We ran PBEsol on HSE06 geometries on an As_Al center in α-Al2O3 in R-3c (charge -3, spin 1/2, about C1 symmetry, nucleus: Al with 6 O at 1.85 to 2.02 Å, 2.67 Å from the atom with the most spin) (remark: this charge is never the stable one; the sign means little, as η is near 1) and found that its ²⁷Al C_Q is 3.50 MHz.
When an Al_i center in Al1 N1 (charge 0, spin 1/2, about Cs symmetry, nucleus: Al with 3 N at 1.85 to 2.00 Å and 6 Al at 2.30 to 2.57 Å, part of the defect, 2.3 Å from the atom with the most spin) is calculated with PBEsol on HSE06 geometries, the ²⁷Al C_Q is -22.1 MHz and the net unpaired spin inside the atomic Voronoi polyhedron is 0.154 electrons.